Computed values

crystal & space group & case & functional & vibrational frequency in the harmonic approximation [cm⁻¹] \\
\hline
monoclinic InGaZnO$_4$ (indium gallium zinc oxide) & No. 10 & pair made of Li incorporated on the Zn sublattice and a H interstitial (Li$_\text{Zn}$–H$_\text{i}$), Ga and Zn ordered in rows, charge 0, C1 symmetry, local vibrational mode: the 3rd highest of 3, a bend or wag of H across its bond to O & HSE06 at r²SCAN's lattice & 1075 \\